| formula | space group | theory | ZT_max (p-type, T = 600 K, κph scaled from 300 K) |
|---|---|---|---|
| Al2TeSe4 | I4/m | derived from AMSET without the carriers' screening of phonons (r²SCAN's bands fitted to HSE06's, with spin-orbit coupling), and from the phonons' Boltzmann equation (r²SCAN) | 0.126 |
| bismuth selenide Bi2Se3 | No. 62 | derived from AMSET without the carriers' screening of phonons (r²SCAN's bands fitted to HSE06's, with spin-orbit coupling), and from the phonons' Boltzmann equation (r²SCAN+rVV10) | 0.58 |
| AgInTeSe | No. 24 | derived from AMSET without the carriers' screening of phonons (r²SCAN's bands fitted to HSE06's, with spin-orbit coupling), and from the phonons' Boltzmann equation (r²SCAN+rVV10) | 1.26 |
| AgGaTe2 | I-42d | derived from AMSET without the carriers' screening of phonons (r²SCAN's bands fitted to HSE06's, with spin-orbit coupling), and from the phonons' Boltzmann equation (r²SCAN) | 0.76 |